Calculations on Cu on Zn's site next to a vacancy of Zn in wurtzite ZnO (P63mc) (charge -1, spin 1, about Cs symmetry, nucleus: Zn with 4 O at 1.95 to 2.03 Å, 3.22 Å from the atom with the most spin, mean of 2 alike) with r²SCAN on HSE06 geometries (remark: the isotropic part lacks core polarization) yield a ⁶⁷Zn isotropic hyperfine interaction A_iso of -3.51 MHz and a ⁶⁷Zn anisotropic hyperfine constant b (A∥ = a + 2b) of -0.59 MHz. With r²SCAN on HSE06 geometries, we obtain for an Al–vacancy defect pair (Al_Zn–V_In) in InGaZnO4 (P2/m) (Ga and Zn ordered in rows, charge -1, spin 1/2, on the In site with 6 O at a mean 2.19 Å, about Cs symmetry, nucleus: Zn with 5 O at 1.96 to 2.22 Å, 2.02 Å from the atom with the most spin) (remark: the isotropic part lacks core polarization) a ⁶⁷Zn isotropic hyperfine interaction A_iso of -25.0 MHz and a ⁶⁷Zn anisotropic hyperfine constant b (A∥ = a + 2b) of 3.75 MHz.